a bilayer of boron phosphide on MoSSe (Se-Mo-S from the bottom) midway between AbA Ba and AbA Cb stacking (bottom-up stacking notation, uppercase anions, strained into a commensurate 1×1 cell) was studied in rev-vdW-DF2 (remark: not checked against measurements; sensitive to the choice of valence shells), where its ΔE relative to AbA Ba stacking equals -5.11 meV per unit cell and its interlayer distance between facing atomic planes equals 3.391 angstrom.